Simulation summary

r2SCAN+U predicts that NaNdFeWO₆ (#4) has a ⟨μ_spin(Fe)⟩ including induced moments of 4 Bohr magnetons.
r²SCAN gives Ca₂Au₄ZnSi₃ (#115) a distance between the nearest gold and silicon atoms of 2.41 Å, a distance between the nearest gold and zinc atoms of 2.56 Å and a distance between the nearest calcium and silicon atoms of 3.26 Å.
HSE gives Li2Fe2Cl7 (C2/m) a calculated bandgap energy of 1.08 eV.
r2SCAN+U predicts that CaNi₂O₃(O₂) (#59) has a me* of 1.20 m₀.